FrLuS2(11-20) surface (P6_3/mmc, No. 194), thickness t = 6.0 Å by HSE12 -> IP 4.42 eV
RuRh3 (I4/mmm), neutral Rh-on-Ru antisite, 32-atom cell, Rh-rich by DFT (PBEsol) -> defect formation enthalpy ΔH_f -0.07 eV
Hf5ZrN4O6 (Cm, No. 8) by MACE-MPA-0 (machine-learned potential) -> formation energy -2.85 eV atom⁻¹
In2Ga4PAs5 (Cm, No. 8), neutral missing As atom (site 2 of 5), 36 atoms per supercell by M05-2X -> theoretical largest energy gap near the Fermi level 1.491 eV, theoretical electronic gap between occupied and empty levels 0.000 eV
MnFe2Ge, (110)-oriented film, film thickness ~8 Å by DFT (r2SCAN) -> mean density of states in a window of roughly ±0.2 eV centred on E_F 0.581 states/eV per atom, spin polarization near E_F -27.52 %, maximum local spin moment 3.522 μ_B
A-lanthanum oxide, Cd-for-La substitution, sublattice concentration 1/18 by hybrid DFT (HSE06) -> theoretical largest energy gap near the Fermi level 4.626 eV, theoretical electronic gap between occupied and empty levels 0.000 eV, total magnetization of the cell 1 μ_B, maximum local spin moment 0.227 μ_B; vs observed: undoped La2O3 (P-3m1): band gap 5.7 eV
Zr3Ta2C5 (C2/m), (100) surface, 18.7 Å film by HSEsol (remark: doubtful: it includes the strain energy of another functional's geometry) -> γ_surf 4.64 J/m²
Hf3N2O3 (Cm, No. 8), Se-for-N substitution (site 1 of 4), sublattice concentration 1/8 by TM (remark: doubtful: it includes the strain energy of another functional's geometry) -> substitution energy E_sub 3.26 eV
Ba2SbSnP(010) surface (P2_1/m, No. 11), thickness t = 9.2 Å by HSEsol -> theoretical bandgap 1.30 eV
Cr3Pd7(110) surface (C2/m, No. 12), thickness t = 14.9 Å by DFT (r2SCAN) (remark: not the ground state) -> theoretical bandgap 0.00 eV
ZrPt4HgAu3 (Fmm2, No. 42) by WC -> mean density of states in a window of roughly ±0.4 eV centred on E_F 0.377 states/eV per atom
InGaTe2, sheet by DFT (PBEsol) (remark: doubtful) -> IP 5.38 eV